DFT results

compound  space group  theory  remark  ΔH_mix relative to SrInN (P4/nmm) and SrAuN (P4/nmm) [meV per atom]
Sr4InAu3N4  I4mm  r²SCAN  doubtful: the cell and its end members may not have kept one structure  -14.72